crystal; case; method; remark; number of unpaired electrons in the +1 charge state; number of unpaired electrons in the 0 charge state
quartz-type AsGaO4; H_i; r2SCAN with HSE06 band edges; further charges may be stable; 0.00; 1